First-principles data

InP:Ti (F-43m, N_Ti = 6.1×10²⁰ cm⁻³, 3.12% of In sites) (neutral-dopant supercell, cell held at the pristine r2SCAN+rVV10 lattice, point symmetry -42m at the site, spin-orbit coupling omitted) was studied in DFT (r2SCAN) (remark: not checked against measurements; another form is close in energy, and other methods may prefer it), where its mean energy of the lowest majority-spin Ti d level in the conduction band above the valence band edge equals 1.30 eV, its E_min(Ti d, majority spin, CB) − E_VBM equals 1.25 eV, its top of the lowest Ti d level in the majority-spin channel of the conduction band above the valence band maximum equals 1.34 eV, its occupancy of the lowest majority-spin Ti d level in the conduction band equals 0.0 % and its PDOS weight on Ti of the lowest majority-spin Ti-d conduction-band level equals 75 %.